First-principles data

Q: What does r²SCAN on HSE06 geometries give for Ga on Si's site in alpha-quartz SiO2 (P3221) (charge +1, spin 1, about C1 symmetry, nucleus: O with 1 Si at 1.61 Å and 1 Ga at 1.74 Å, 2.86 Å from the atom with the most spin) (remark: HSE06, which gave the structure, may spread the hole too far; in a test radical the isotropic part was over 25% off the all-electron value)?
A: The ¹⁷O hyperfine coupling (A$_{xx}$ + A$_{yy}$ + A$_{zz}$)/3 is -8.00 MHz and the ¹⁷O dipolar hyperfine coupling T (A∥ = a$_{iso}$ + 2T) is 6.71 MHz.

Task: estimate the PBEsol on HSE06 geometries result for interstitial Ti in monoclinic HfO2 (P21/c) (charge -1, spin 1/2, about C1 symmetry, nucleus: O with 4 Hf at 2.10 to 2.25 Å, 3.24 Å from the atom with the most spin).
Answer: ¹⁷O hyperfine coupling (A$_{xx}$ + A$_{yy}$ + A$_{zz}$)/3 -14.4 MHz, ¹⁷O dipolar hyperfine coupling T (A∥ = a$_{iso}$ + 2T) -3.60 MHz, C$_Q$(¹⁷O) -0.90 MHz and net spin within the atom's Voronoi cell 0.050 electrons